First-principles data

crystal, system, functional, remark, "O 1s binding energy shift in the initial-state approximation, relative to the O mean in the pristine film [eV]", initial-state O 1s core-level shift (CLS) from the same atom's binding energy in the pristine structure [eV]
melt-quenched amorphous InGaZnO4 (quench rate 270 K/ps), "O atom (neighbours Ga at 1.87 Å (which has 3 O), Zn at 2.04 Å (4 O), In at 2.18 Å (5 O), In at 2.29 Å (6 O); 3.25 Å from the defect) at an O vacancy (charge 0; the missing O was bonded to 1 In and 2 Ga; nearest metals Ga at 1.7 Å, In at 2.0 Å, Ga at 2.1 Å, Ga at 3.0 Å and Zn at 3.3 Å)", r²SCAN, not checked against measurements; a learned potential made the glass; with the core hole its sign may differ, -0.29, -0.40